Computed values

According to r2SCAN+U+rVV10, monoclinic K2CoI4 (potassium cobalt iodide) (P2_1) has a density of 3.84 g/cm³ and an energy above competing phases of -10 meV/atom.

According to r2SCAN, monoclinic K2O5PdTe (P2_1/m) has a density of 4.95 g/cm³ and a cohesive energy of 3.83 eV/atom.

According to r2SCAN+rVV10, tetragonal CsCuZn2Te3 (cesium copper zinc telluride) (P4_2/mmc) has a density of 5.62 g/cm³, an energy above competing phases of 65 meV/atom and a cohesive energy of 2.84 eV/atom.

According to r2SCAN+U, RbNiCrF6 (Imma) has a density of 3.86 g/cm³ and an energy above competing phases of -14 meV/atom.

At the r2SCAN level, triclinic PtRhF6 (platinum rhodium fluoride) (P-1) shows a density of 6.88 g/cm³, an energy above competing phases of 36 meV/atom and a cohesive energy of 3.59 eV/atom.

At the r2SCAN level, orthorhombic NiPd3 intermetallic (Pnma) shows a density of 11.10 g/cm³, an energy above competing phases of 53 meV/atom, a cohesive energy of 4.21 eV/atom and a states at Fermi level of 0.94 per eV per atom.

According to r2SCAN+D4, SbCNCl6 (Cm) has a density of 2.10 g/cm³ and an energy above competing phases of 146 meV/atom.

At the r2SCAN level, orthorhombic B3FO4 (Cmc2_1) shows a density of 1.91 g/cm³, an energy above competing phases of 10 meV/atom and a cohesive energy of 6.46 eV/atom.

At the r2SCAN+U level, orthorhombic Ni2CoO4 (nickel cobalt oxide) (Pmma) shows a density of 5.71 g/cm³.

At the r2SCAN+U level, Al3CrO6 (C2/m) shows a density of 3.99 g/cm³ and an energy above competing phases of 117 meV/atom.

According to r2SCAN, hexagonal YbMgSn intermetallic (P6_3mc) has a density of 6.88 g/cm³, an energy above competing phases of 40 meV/atom, a cohesive energy of 2.93 eV/atom and a states at Fermi level of 0.57 per eV per atom.

At the rev-vdW-DF2 level, triclinic H2O4PRb (P1) shows a density of 2.66 g/cm³ and an energy above competing phases of 39 meV/atom. In experiments on H2O4PRb (tetragonal, I-42d), the density is 2.8 g/cm³ (single crystal, 298 K).